Crystal  Case  Theory  Remark  Core-level In 3d binding-energy shift (relative to its element's mean in the defect-free film) [eV]
a-InZnO (In:Zn = 2:1)  In atom (neighbours O at 2.03, 2.09, 2.13, 2.29 and 2.35 Å; nearest metal In at 3.13 Å; 2.31 Å from the defect) at an O vacancy (charge +2; the missing O was bonded to 3 In; nearest metals In at 2.0 Å, In at 2.3 Å, Zn at 3.3 Å, In at 3.3 Å and In at 3.6 Å)  r2SCAN ΔSCF  not checked against measurements; a learned potential made the glass; the structure isn't a minimum in HSE06; includes a lasting rearrangement of the glass; without the cell's charged background, about 0.2 eV higher per unit of positive charge  0.19
amorphous mixed oxide of indium, gallium and zinc in the atomic proportions 4:1:1  In atom (neighbours O at 2.14, 2.14, 2.15, 2.19 and 2.22 Å; H at 2.06 Å; nearest metal In at 3.19 Å; 2.06 Å from the defect) at an O vacancy holding one H (charge +1; as H on metal; the missing O was bonded to 3 In; nearest metals In at 2.1 Å, In at 2.2 Å, In at 2.2 Å, In at 3.0 Å and In at 3.5 Å)  LAK ΔSCF on r2SCAN geometries  not checked against measurements; a learned potential made the glass; without the cell's charged background, about 0.2 eV higher per unit of positive charge  0.29